First-principles data

At the r²SCAN level, Hf5Se4 [I4/m] shows a single-crystal elastic constant C11 of 136 GPa, a single-crystal elastic constant C12 of 61.5 GPa, a single-crystal elastic constant C13 of 73.5 GPa, a single-crystal elastic constant C33 of 174 GPa, a single-crystal elastic constant C44 of 69.9 GPa and a single-crystal elastic constant C66 of 47.1 GPa.
At the r²SCAN level, LaAlS3 [Pna21] shows an average volume per atom of 23.4 Å³ per atom.
At the r²SCAN level, orthorhombic Ce3RuSn6 [Cmcm] shows a density of electronic states at ε_F of 0.62 per eV per atom.
According to r²SCAN, cubic FeZn6 [Fm-3m] has a net magnetization of 0.00 μB per atom.
According to r²SCAN, monoclinic BaFe2AsN2 [P2_1/m] has a ħω_p of 1.63 eV, a Fermi-surface rms average of v_F of 2.34 ×10⁵ m/s, a figure of merit ρ_0λ of 46.5 ×10⁻¹⁶ Ω m², a lowest plasma frequency ω_p of 0.64 eV, a largest principal value of ω_p of 2.57 eV and a resistivity × MFP along the best axis of 20.0 ×10⁻¹⁶ Ω m².
According to r²SCAN, tetragonal FeRhIr2 [I4/mmm] has a mean Bader effective charge Q_B of Fe of 0.83 e, a mean Bader effective charge Q_B of Rh of -0.05 e and a mean Bader effective charge Q_B of Ir of -0.39 e.
At the r²SCAN level, triclinic Pd7Au3In [P1] shows a mean Bader effective charge Q_B of Pd of -0.06 e, a mean Bader effective charge Q_B of Au of -0.16 e and a mean Bader effective charge Q_B of In of 0.91 e.
At the r2SCAN+rVV10 level, orthorhombic BaCeCuSeS2 [Cmcm] shows a n(Ba 5p) per atom summed over filled states of 6.0, a barium 5p band centre (filled states only, valence band top at zero) of -13.89 eV, a n(Ce 5d) per atom summed over filled states of 1.9, a n(Ce 4f) per atom summed over filled states of 1.3, a cerium 4f band centre (filled states only, valence band top at zero) of -0.26 eV and a n(Cu 3d) per atom summed over filled states of 9.7.
According to r2SCAN+rVV10, triclinic Hg2Tl6Te3 [P-1] has a N_5d(E_F) of Hg in states/(eV·Hg atom) of 0.002, a N_6s(E_F) of Tl in states/(eV·Tl atom) of 0.010, a N_6p(E_F) of Tl in states/(eV·Tl atom) of 0.073, a N_5s(E_F) of Te in states/(eV·Te atom) of 0.002 and a N_5p(E_F) of Te in states/(eV·Te atom) of 0.090.
At the HSE06 level, orthorhombic VO(OH) [Pnma] shows a calculated smallest direct gap of 2.43 eV.
According to r2SCAN+U+rVV10 shifted to the HSE06 gap, monoclinic FeRe2O8 [C2/m] has a calculated absorption onset energy minus bandgap of 0.47 eV, a lowest photon energy with direct absorption coefficient α_dir ≥ 10 μm⁻¹ of 2.65 eV, a direct absorption coefficient at 589 nm of 0.00 per μm and an ideal PCE at 0.5 μm absorber thickness (direct transitions only) of 10.1 %.
At the r²SCAN level, Sr2PtAuAl4 [Amm2] shows an intensity reflection coefficient at 450 nm of 43 %, an intensity reflection coefficient at 550 nm of 45 %, an intensity reflection coefficient at 633 nm of 53 % and an intensity reflection coefficient at 650 nm of 55 %.
At the r²SCAN level, hexagonal Zr3Ni2PdAl3 [P-62m] shows a shear modulus of 60.8 GPa, a Young's modulus E of 160 GPa, a Poisson's ratio (μ) of 0.32, a mass density of 6.46 g/cm3, a bulk modulus −V(∂P/∂V) of 147 GPa and a Ranganathan–Ostoja-Starzewski anisotropy index of 2.3.
According to r²SCAN, tetragonal Ru2AuGa3 [P4/mmm] has a C_abs/V of a small sphere in water (400–700 nm) of 16 μm²/μm³ and a C_abs/V of a small sphere in water (700–1350 nm) of 6.9 μm²/μm³.
According to r²SCAN, monoclinic Hf2CuAs [P2_1/m] has a density of electronic states at ε_F of 0.52 per eV per atom.
According to r²SCAN, the 193Ir Mössbauer effect in orthorhombic Ir4Ag2B3 [Amm2] has a ⟨δ⟩ relative to Ir metal of -0.52 mm/s.